Calculated properties

We ran LAK on r2SCAN geometries on vanadium-doped silicon (Fd-3m) with a substitutional dopant concentration of 3.9×10²⁰ cm⁻³ (0.781 at.%) (periodic dopants in charge state q = 0, undoped lattice parameters from r2SCAN, w/o SOC) (remark: not checked against measurements; its carriers are neither clearly free nor bound; the valence band edge is ill-defined) and found that its mean energy of the minority-spin V d level in the valence band (above the valence band edge) is -0.14 eV, its bottom of the minority-spin V d level in the valence band (above the valence band edge) is -0.52 eV, its top of the minority-spin V d level in the valence band (above the valence band edge) is -0.07 eV, its filling of the minority-spin V d level in the valence band is 78 % and its share on V of the minority-spin V d level in the valence band is 27 %.